Simulation summary

Ba2WO5 (001) surface (space group Pnma, #62) by DFT (r2SCAN) -> ionization energy 3.92 eV
YCoO3 (space group Pnma), (121) surface, no spin by DFT (r2SCAN) -> ionization energy 5.59 eV
AgIn2AsTe2 (001) surface (space group I-4m2, #119) by DFT (r2SCAN) -> ionization energy 5.00 eV
ordered inverse spinel magnesium orthotitanate (110) surface by DFT (r2SCAN) -> ionization energy 6.24 eV
Bi2Ge2Se5 (0001) surface (space group P-3m1, #164) by DFT (r2SCAN) -> ionization energy 5.62 eV
CsYHgSe3 (010) surface (space group Cmcm, #63) by r²SCAN+rVV10 -> ionization energy 3.01 eV
CdZn2Se3 (010) surface (space group Cmc2_1, #36) by r²SCAN+rVV10 -> ionization energy 5.93 eV
Ga2SbP (110) surface (space group I-42d, #122) by r²SCAN+rVV10 -> ionization energy 5.10 eV
BaIn2Te4 (100) surface (space group I422, #97) by r²SCAN+rVV10 -> ionization energy 5.69 eV
MgZn4Te5 (11-20) surface (space group P3m1, #156) by r²SCAN+rVV10 -> ionization energy 5.58 eV
Ho2MgTe4 (100) surface (space group Fd-3m, #227) by r²SCAN+rVV10 (remark: 4f levels left out) -> ionization energy 5.57 eV
lanthanum copper oxysulfide (102) surface (space group P4/nmm, #129) by DFT (r2SCAN) -> ionization energy 3.61 eV
HgZn3S4 (010) surface (space group Pmn2_1, #31) by r²SCAN+rVV10 -> ionization energy 6.11 eV
cubic PbTiO3 (space group Pm-3m), (100) surface by DFT (r2SCAN) -> ionization energy 5.60 eV [measured: PbTiO3 (P4mm): ionisation energy 6.9 eV (valence band maximum relative to vacuum)]
Zn2GaO2N (100) surface (space group Cmc2_1, #36) by DFT (r2SCAN) -> ionization energy 5.74 eV
Ba2SmInSe5 (010) surface (space group Cmc2_1, #36) by r²SCAN+rVV10 (remark: 4f levels left out) -> ionization energy 5.48 eV